At the WC level, B2 NiTi (Pm-3m, No. 221) shows a density of states N(E) averaged over approximately EF ± 0.2 eV of 1.353 states/eV per atom and an average electron speed at the Fermi level of 3.484 10⁵ m/s.
At the GGA-PBEsol level, SnSi2CGe2 (Imm2) (-1.2% biaxial strain in the (001) plane) shows a density of states N(E) averaged over approximately EF ± 0.2 eV of 0.245 states/eV per atom, an E_strain of 2.283 meV atom⁻¹ and a mean in-plane normal stress in the tension-positive convention of -1.573 GPa.
At the PBE+rVV10L level, Ga2Pb (Fd-3m) (on the lattice of Au2Pb) shows a density of states N(E) averaged over approximately EF ± 0.2 eV of 0.434 states/eV per atom.
At the revPBE level, Hf2ZrCN2 (I4/mmm, No. 139) (biaxially strained by -2.4% in the (001) plane) shows a density of states N(E) averaged over approximately EF ± 0.2 eV of 0.227 states/eV per atom.
At the GGA-PBEsol level, TiCoNiAl (Pmmm, No. 47) shows a density of states N(E) averaged over approximately EF ± 0.2 eV of 0.781 states/eV per atom and an average electron speed at the Fermi level of 3.289 10⁵ m/s.
At the GGA-PBE level, Au3Cd (Pm-3m, No. 221) (under an applied pressure of 6 GPa) shows a density of states N(E) averaged over approximately EF ± 0.2 eV of 0.309 states/eV per atom.
According to vdW-DF-C09, In4C2Sn (R3m, No. 160) (biaxially strained by +4.5% in the (0001) plane) has a density of states N(E) averaged over approximately EF ± 0.2 eV of 0.356 states/eV per atom.
According to GGA-PBEsol, Mn2PtNi5 (Pmmm, No. 47) (uniaxial strain ε = +2% along [100]) has a density of states N(E) averaged over approximately EF ± 0.2 eV of 1.069 states/eV per atom, a degree of spin polarisation around EF of 12.30 %, a maximum spin magnetic moment on a single atom of 3.123 Bohr magnetons, an E_strain of 2.383 meV atom⁻¹ and an axial stress under uniaxial loading (tensile positive) of 3.654 GPa.
According to GGA-PBEsol, FeNiB2 (Amm2, No. 38) (biaxially strained by -1% in the (001) plane) has a density of states N(E) averaged over approximately EF ± 0.2 eV of 0.451 states/eV per atom, an average electron speed at the Fermi level of 3.047 10⁵ m/s, a degree of spin polarisation around EF of 5.60 %, a maximum spin magnetic moment on a single atom of 0.922 Bohr magnetons, an E_strain of 2.552 meV atom⁻¹ and a mean in-plane normal stress in the tension-positive convention of -5.274 GPa.
At the r²SCAN level, a sheet of PdNb2Te6 shows a density of states N(E) averaged over approximately EF ± 0.2 eV of 0.250 states/eV per atom.
According to GGA-PBE, Co3Ni4Cu (P4mm) (+2% uniaxial strain along [100], other dimensions held) has a density of states N(E) averaged over approximately EF ± 0.2 eV of 1.253 states/eV per atom, a degree of spin polarisation around EF of -72.93 %, a maximum spin magnetic moment on a single atom of 1.751 Bohr magnetons, an E_strain of 4.454 meV atom⁻¹ and an axial stress under uniaxial loading (tensile positive) of 6.245 GPa.
At the GGA-PBEsol level, ordered Sn0.5Si1.5GeC (Pm, No. 6) (biaxially strained by +1.6% in the (010) plane) shows a density of states N(E) averaged over approximately EF ± 0.2 eV of 0.084 states/eV per atom, an E_strain of 6.708 meV atom⁻¹ and a mean in-plane normal stress in the tension-positive convention of 4.014 GPa.
According to LDA, SnSSe (P63mc) (on the lattice of MoSSe) (remark: doubtful) has a density of states N(E) averaged over approximately EF ± 0.2 eV of 0.548 states/eV per atom.
According to revPBE, Laves phase RbBi2 (+2% equibiaxial strain in (001), other strain components zero) (remark: doubtful: the k-mesh, or the interpolation on it, may be too coarse) has a density of states N(E) averaged over approximately EF ± 0.2 eV of 0.675 states/eV per atom.
At the MS2 level, ordered W0.25Mo0.75Ru (P-6m2, No. 187) shows a density of states N(E) averaged over approximately EF ± 0.2 eV of 0.875 states/eV per atom.
According to GGA-PBEsol, ordered Hf0.5Zr0.5 (P-6m2, No. 187) has a density of states N(E) averaged over approximately EF ± 0.2 eV of 0.907 states/eV per atom.
At the r²SCAN level, GeCSi6 (R3, No. 146) (-3% equibiaxial strain in (0001), other strain components zero) shows a density of states N(E) averaged over approximately EF ± 0.2 eV of 0.133 states/eV per atom and a mean in-plane normal stress in the tension-positive convention of -8.059 GPa.
According to GGA-PBEsol, W2N (P42/mnm) (on the lattice of Ti2N) has a density of states N(E) averaged over approximately EF ± 0.2 eV of 0.566 states/eV per atom.
At the GGA-PBE level, Fe2Co4CdSi (R-3m, No. 166) (remark: doubtful) shows a density of states N(E) averaged over approximately EF ± 0.2 eV of 0.294 states/eV per atom and a degree of spin polarisation around EF of 50.21 %.
At the SCAN level, L12 NiAu3 (remark: doubtful) shows a density of states N(E) averaged over approximately EF ± 0.2 eV of 0.653 states/eV per atom and an average electron speed at the Fermi level of 5.004 10⁵ m/s.
According to r²SCAN, L12 LaSn3 (Pm-3m, No. 221) (remark: doubtful) has a density of states N(E) averaged over approximately EF ± 0.2 eV of 0.551 states/eV per atom and an average electron speed at the Fermi level of 6.051 10⁵ m/s.
At the r²SCAN level, V4CN3 (P3m1) shows a density of states N(E) averaged over approximately EF ± 0.2 eV of 0.685 states/eV per atom.
According to revPBE, VWC (Pmn21) (+1.6% uniaxial strain along [100]) has a density of states N(E) averaged over approximately EF ± 0.2 eV of 0.533 states/eV per atom.
According to GGA-PBEsol, LaNi2 (Fd-3m) (on the lattice of ZrNi2) has a density of states N(E) averaged over approximately EF ± 0.2 eV of 0.576 states/eV per atom and a maximum spin magnetic moment on a single atom of 0.000 Bohr magnetons.